Task: estimate the LAK on r2SCAN geometries result for InGaZnO4 (space group R3m) doped with 1.4×10²¹ cm⁻³ Ce on 11.1% of the Ga sites (crystalline, Ga and Zn in distinct layers, ordered neutral dopants, lattice constants fixed at pristine r2SCAN values, SOC neglected) (remark: not checked against measurements; dopant states pin the Fermi level, so the carrier count is an estimate).
Answer: Fermi level relative to the conduction band minimum 0.545 eV